Simulation summary

We ran r2SCAN+U on Ni3SiO5 (P-31m) and found that its calculated density is 4.42 g cm⁻³.